Computed values

With DFT (r2SCAN), we obtain for Bi at the Si position in sinoite (Si2N2O) (M_tot = 1 μ_B at q = 0, M_tot = 0 μ_B at q = -1) (remark: such values missed their lab check) a structural relaxation energy of the q = 0 state from the atomic positions of the q = -1 state of 0.97 eV, a mean number of phonons emitted (Huang–Rhys factor) on relaxing in charge state 0 from the charge -1 geometry of 48, an effective phonon energy at charge 0, 0/-1 configuration coordinate of 16 meV, a structural relaxation energy of the q = -1 state from the atomic positions of the q = 0 state of 1.04 eV, a mean number of phonons emitted (Huang–Rhys factor) on relaxing in charge state -1 from the charge 0 geometry of 39 and an effective phonon energy at charge -1, 0/-1 configuration coordinate of 21 meV. With LAK on r²SCAN geometries, we obtain for an O atom (bonded to 3 Ga; 3.78 Å from the defect) at interstitial H (charge +1; as a hydroxyl; nearest metals Ga at 2.4 Å, Ga at 2.5 Å, Ga at 2.6 Å, Ga at 3.0 Å and Ga at 3.4 Å) in amorphous indium gallium oxide with an atomic In:Ga ratio of 1:5 (remark: such values missed their lab check; a learned potential made the glass) an electric quadrupole coupling constant C_Q of the O-17 nucleus of 4.58 MHz. Calculations on C at the O position in c-In2O3 (M_tot = 1 μ_B at q = +3, M_tot = 0 μ_B at q = +2) with DD-r²SCAN (remark: it has rearranged away from the named sites; a lower state was found; one charge is never the lowest (negative U); from an extrapolated curve; such barriers missed their lab check, and real ones can be far lower) yield a classical barrier to electron trapping by the defect in charge state +3, from configuration-coordinate curves of 0.09 eV and a Marcus barrier for conduction-band electron capture by the +3 charge state of 0.05 eV. Calculations on non-polar orthorhombic (Pbcn) HfO2 with La on 6.25% of the cation sites and compensating vacancies on 1.56% of the O sites, with the dopants filling adjacent cation planes in turn, normal to the polar phase's b axis (Hf30La2O63 cell at its equilibrium lattice parameters) with r²SCAN+rVV10 (remark: not checked against measurements) yield an E − E_Pca2_1 of 67.7 meV per formula unit. With HSE06-D3(BJ)//r²SCAN+rVV10, we obtain for the reaction Br* + H* → HBr(g) (recombinative desorption) at two neighbouring top atoms (Si-Br and Si-H) on otherwise H-terminated Si(111) (periodic cell with a 1.15 nm² cross section) (remark: its k-points omit Γ, so the gap may be too wide) a calculated gap between the highest occupied and lowest unoccupied levels of the unreacted thin slab (surface states included) of 1.68 eV, a highest occupied orbital energy E_HOMO of the unreacted slab (vacuum level at zero) of -5.45 eV, a lowest unoccupied eigenvalue of the slab prior to the step (E_vac = 0) of -3.77 eV, a calculated thin-slab band gap including surface states after the reaction and removal of any gaseous product of 1.45 eV, a vacuum-referenced highest occupied level of the reacted slab once any volatile product has desorbed of -5.27 eV and a lowest unoccupied eigenvalue of the final-state slab (E_vac = 0, any gas-phase product removed) of -3.82 eV. Calculations on the reaction Se-Se + H2O → Se-OH + H-Se of one molecule with one Se-Se bond in As2Se3 in non-crystalline form (at one 2.46 Å bond picked for a low transition state, with the attacked Se bonded to 1 As and 1 Se, and the leaving Se to 1 As and 1 Se at an angle of 80° to the bond) with r²SCAN+rVV10 (remark: not checked against measurements; a learned potential made the glass) yield an energy of the molecular precursor state relative to the gas-phase molecule plus the empty glass of -0.23 eV. Calculations on Cr on La's site in hexagonal La2O3 in P-3m1 (net spin 3 μB at charge 0 and 4 μB at charge -1) with DFT (r2SCAN) (remark: such energies were too low in their lab check) yield a vertical emission energy for radiative electron capture at charge state 0 of 0.14 eV and a vertical electron photoionization energy of the defect in charge state -1 of 3.31 eV. With DD-PBE0 on HSE06 geometries, we obtain for Cu at the Mg position in rocksalt MgO (charge 0, spin 1/2, about D4h symmetry, nucleus: Cu with 6 O at 2.03 to 2.16 Å, part of the defect and with the most spin) an integrated spin magnetization in the atom's Voronoi volume of 0.807 electrons. Calculations on the band of the Hf-O stretch of OH bonded to Hf (mixed with the bend of OH bonded to Hf; 2 modes per cell) at the reacting site before the step O-H* + HfCl4 → O-HfCl3* + HCl on amorphous HfO2 with 6.7 OH per nm² (1.2 nm² cell) with rev-vdW-DF2 (remark: not checked against measurements; one small patch, and a learned potential made the glass) yield an infrared intensity per cell for polarization perpendicular to the surface of 51 km/mol. Calculations on Pd at the Si position in HfSiO4 in #141 with DFT (r2SCAN) yield a Bader charge on Pd for defect charge state q = -4 of 0.15 e. With DFT (r2SCAN), we obtain for a free-standing (10-11) slab, 0.43 nm thick, of TaSi2 in #180 (11 atomic layers, symmetric Si termination, as-cut d12 = 0.67 Å to the subsurface Si layer, T = 300 K, I ∥ [11-2-3]) (remark: not checked against measurements; magnetic here, unlike the bulk, perhaps spuriously; functionals differ widely on its moments; very sensitive to the Fermi level) a ballistic-limit G/W of 1.06 G₀/nm, a Sharvin conductance per unit area of 0.192 ×10¹⁵ S/m², a ballistic G/A as a fraction of the bulk value of 0.513, a relative conductivity σ/σ_bulk (constant-τ approximation, same τ for both) of 0.192 and a majority-spin fraction of the ballistic conductance of 46 %. Calculations on the aqueous conversion of [Ti(C6H13NO3)(OH)2] (octahedral, singlet, ligand bound by 2 alcohol O, 1 alcohol OH and 1 amine N, protonated at coordinated alcohol O) to [Ti(C6H12NO3)(OH)] (trigonal bipyramidal, singlet, ligand bound by 3 alcohol O and 1 amine N) (balanced by liquid water; ligand, in any protonation state: triethanolamine) with ωB97M-V/SMD//B3LYP-D4 with 12 explicit outer waters and a learned potential's vibrations (remark: not checked against measurements; unsure by about 10 kJ/mol) yield a ΔG° at 25 °C of 2.0 kJ mol⁻¹. Calculations on oxygen vacancy in amorphous In–W–Zn–O (In:W:Zn = 3:1:2) (mean value over the sites) with DFT (r2SCAN) (remark: a learned potential made the glass; not checked against measurements; the RPA puts such levels lower in energy; single trapped electrons weren't searched, and may be lower in hybrids; some of its traps are shallow in r2SCAN, and may ionise in a larger cell; at some sites another trap is over 1 eV lower) yield an E_CBM - E(+2/0) of 0.01 eV and a (+2/0) charge transition level below the conduction band minimum, after any downhill hop in each charge state of -0.05 eV. With DFT (r2SCAN), we obtain for near-interface nitrogen vacancy in a-Al2O3/a-Si3N4 (3.1 Å from interface 2 in a-Si3N4, coordinated by 3 Si) (remark: one site in one model; a metastable level in HSE06; the same calculation in HSE06 missed its lab check) a (0/-1) charge transition level above the VBM of amorphous Si3N4 of 1.78 eV. With hybrid DFT (HSE06), we obtain for O interstitial in amorphous In-Zn-O (In:Zn = 1:3) (mean over 4 sites with 4 Zn around the defect's anion, Fermi level at the conduction band minimum, against ½O2) (remark: a learned potential made the glass; not checked against measurements, and a related check on crystals missed) a formation energy of the defect in the -2 charge state of -0.44 eV. With LAK ΔSCF on r²SCAN geometries, we obtain for a Zn atom (neighbours O at 1.85, 1.86, 2.06 and 2.41 Å; nearest metal In at 2.87 Å; 2.63 Å from the defect) at an O vacancy (charge +2; the missing O was bonded to 2 In and 2 Zn; nearest metals Zn at 2.2 Å, In at 2.5 Å, Zn at 2.6 Å, In at 2.7 Å and Zn at 3.6 Å) in amorphous In-Ga-Zn oxide (In:Ga:Zn = 3:1:1) (remark: not checked against measurements; a learned potential made the glass; without the cell's charged background, about 0.2 eV higher per unit of positive charge) a Zn 2p core-level shift (CLS) from the mean Zn binding energy in the pristine film of 0.89 eV. Calculations on layered hexagonal (held flat) Zn0.67Mg0.33O with Zr on 2.08% of the cation sites and compensating vacancies on 2.08% of the cation sites (stress-free, one quasi-random Zn30Mg16ZrO48 cell) with DFT (r2SCAN) (remark: not checked against measurements) yield a lattice parameter a of 3.444 Å and a lattice parameter c of 4.397 Å. Calculations on a ferroelectric Pca2_1 Hf0.5Zr0.5O2(001) film sandwiched between Ti-terminated TiN(111) electrodes under short-circuit conditions (8 cation planes thick, ordered alloy, rock-salt TiN strained to fit the film, abrupt single-domain model, polarization counted from cubic fluorite, with 1/2 O added and 1/2 H added for each outermost cation at its top interface, polarized toward the top interface) with PBEsol on r²SCAN+rVV10 geometries (remark: the same calculation in HSE06 missed its lab check) yield a conduction-band offset from the electrode Fermi level (P away from the interface) of 0.79 eV, an EC − EF at the interface that the polarisation points towards of 0.92 eV, a hole barrier Φh at the interface with negative bound polarization charge of 3.27 eV and a hole barrier Φh at the interface with positive bound polarization charge of 3.15 eV. Calculations on an O atom (neighbours Zn at 1.88 Å (which has 4 O), Ga at 1.89 Å (5 O), Zn at 1.99 Å (4 O), Ga at 2.15 Å (5 O)) in amorphous indium gallium zinc oxide with an atomic ratio of In:Ga:Zn = 1:4:1 (quenched sample no. 7, free of defects, convolved with a 1 eV broadening function, energies calibrated on the observed peak of ZnO) with LAK with a full core hole on r²SCAN geometries (remark: such values missed their lab check; a learned potential made the glass) yield an oxygen K-edge XAS onset (0.25 Mb cross-section threshold) of 532.38 eV, an O K-edge XAS centroid (528–548 eV) of 539.16 eV, a position of the 1st of 4 absorption peaks at the O K edge of 533.7 eV, an O K-edge absorption peak energy (2nd of 4 peaks) of 538.1 eV, an O K-edge XAS peak energy E_peak (3rd of 4) of 543.3 eV and a location of the 4th of 4 maxima in the O K-edge absorption cross-section of 547.2 eV. Calculations on an O dangling bond (backed by two Al) near the interface of amorphous Al2O3 on monolayer MoS2 (1.7 Å into the amorphous Al2O3 from interface 1, total charge 0, reaction: O-H + H′2 → O-H′ + HH′) with HSE06+D3(BJ) + transition-state theory with a kT/h prefactor (remark: one path at one site in one model; an end point may not be fully relaxed; not checked against measurements) yield a common logarithm of the zero-point-corrected back-reaction rate in s⁻¹ at 125 °C of -0.6 and a common logarithm of the zero-point-corrected back-reaction rate in s⁻¹ at 400 °C of 5.1. Calculations on zirconium atoms randomly occupying tungsten lattice sites in W in #229 (3.0 defects per 100 lattice sites) with r²SCAN on PBEsol geometries yield a N(EF) of 0.39 states/(eV atom). Calculations on the transition state of the gas-phase oxidative addition Ru(tmm)(CO)2 + H2S → RuH(tmm)(SH)(CO)2 (triplet path; tmm: trimethylenemethane) with ωB97X-D3(BJ) yield a length of the breaking S–H bond of 1.70 Å, a Mayer bond order of the scissile sulfur–hydrogen bond of 0.44, a length of the forming Ru–S bond of 2.38 Å, a Mayer bond order of the incipient Ru···S bond of 0.70, a length of the forming Ru–H bond of 1.70 Å and a Mayer bond order of the incipient Ru···H bond of 0.48. With transition-state theory on r²SCAN+rVV10, we obtain for one H2O molecule in TiSi2O6 in non-crystalline form (at one cell's bottleneck, in a ring of 1 Ti, 5 Si and 6 O atoms, centred 1.7 Å from the nearest atom of the undisturbed glass, closest contact H to O 1.68 Å) (remark: not checked against measurements; a learned potential made the glass; may hold only below about 10^-4 Pa; uncertain by an order of magnitude or more; a real film may be far more permeable) a cell-specific log10 permeability (mol/(m s Pa), dilute gas, T = 25 °C) of -21.9. With hybrid DFT (HSE06), we obtain for Pt at the Dy position in Dy2O3 in #206 (substitutional on Wyckoff letter d (multiplicity 24), surrounded by 6 oxygen atoms averaging 2.28 Å away) (remark: a charge may not be stable; the carriers may be the host's own; a further charge may be stable) a highest stable defect charge state of 3 e.